Simulation summary

- CaLa₄ON₄ [R3m]: r²SCAN+rVV10 formation energy per atom -1.9 eV/atom
- BaYCuS₃ [Cmcm]: HSE06 calculated energy gap 2.1 eV
- SrPbS₂ [R3̄m]: DD-r²SCANH with spin-orbit coupling calculated energy gap 2.4 eV
- Sc₃Rh₃SiP₂ [P6̄2m]: PBEsol formation energy per atom -1.4 eV/atom
- Sr₂SbBr [R3̄m]: G0W0 with spin-orbit coupling calculated energy gap 1.9 eV
- NaSbBr₄ [Pnna]: r²SCAN+rVV10 with independent particles and HSE06's gap, at long wavelengths long-wavelength birefringence in the independent-particle approximation 0.078, index of refraction n(λ → ∞) at the independent-particle level 2.17
- Cu₃In₃Se₄Br₄ [P4̄]: DD-r²SCANH with spin-orbit coupling calculated energy gap 1.5 eV
- Tl2Pd3Se4 [Fmmm]: HSE06 calculated minimum direct energy gap 0.71 eV
- Ca₃NiN [Cmcm]: r²SCAN mass density 3.05 g/cm3, energy relative to competing phases 213 meV atom⁻¹, E_coh per atom 3.51 eV/atom, Fermi-level density of states 0.41 per eV per atom
- BaSrYH7 [Cm]: r²SCAN+rVV10, averaged at 300 K ⟨mh*⟩ 0.34 m_e
- ScHfTi₂N₄ [R3m]: r²SCAN total solar absorptance of a smooth, flat surface 43 %, plasmonic quality factor −ε1/ε2 at 633 nm 0.50, reflectance R at λ = 633 nm 46 %, 633 nm reflectivity contrast between light polarizations 16 points, intermediate-to-maximum principal plasma frequency ratio 1
- SbNF₈ [P1]: r²SCAN+D4 mean atomic volume 14 Å³ per atom
- LiMg₂TcN₄ [Pmn2₁], gap: HSE06: the Bethe-Salpeter equation (on r²SCAN's bands, from HSE06's gap) first optically allowed excitonic transition energy (using the HSE06 bandgap) 2.57 eV
- SiP₂O₇ [P6₃/m]: HSE06 calculated energy gap 8.2 eV
- CsNa₂P [Fm3̄m]: r²SCAN+rVV10 magnetization M 0.0 Bohr magnetons per atom
- rutile TiO2 [P42/mnm]: an independent-particle absorption spectrum (r²SCAN, shifted to G0W0's gap) calculated absorption onset offset E_onset − Eg 0.51 eV